rhombohedral BaAg$_{2}$Al (space group R$\bar{3}$m, rhombohedral) by PBEsol -> formation energy from the elements -0.2 eV per atom
tetragonal TiIrRhAl$_{6}$ (space group P4mm, tetragonal) by LDA (remark: doubtful: it includes the strain energy of another functional's geometry) -> formation energy from the elements -0.4 eV per atom